First-principles data

According to PBEsol, InP [P4_2/mnm] has a bulk modulus B of 61 GPa. Experimentally, InP (F-43m) has a bulk modulus of 72.5 GPa.